Crystal & Symmetry & Case & Functional & Result \\
\hline
Cu & Fm-3m, #225 & Zn solute atom at the (111) surface, Zn substituting for a mid-terrace surface Cu atom on unreconstructed vicinal (332), close-packed B-type steps (triangular microfacet), terrace width 11.7 Å, one Zn per 7.6 Å of step & GGA-PBEsol & height above the unrelaxed terrace 0.12 Å; shortest Zn-Cu distance 2.52 Å \\
Ru & P6$_{3}$/mmc, #194 & Co solute atom at the (0001) surface, unreconstructed, B-type step (close-packed, triangular microfacet) on the vicinal (01-19) surface, mean terrace width 10.5 Å, alternating A and B steps, one Co per 8.1 Å of step edge, Co adatom at an fcc hollow site on the terrace & GGA-PBEsol & height above the unrelaxed terrace 1.66 Å; shortest Co-Ru distance 2.34 Å \\